[r²SCAN] GeN2 in Pa-3, lattice fixed to that of SiN2 (remark: without LO-TO splitting): highest-frequency Γ mode without LO–TO splitting = 1169 1/cm
[PBEsol] Ta3MoW2B6 in C2: average volume per atom = 10.6 A^3/atom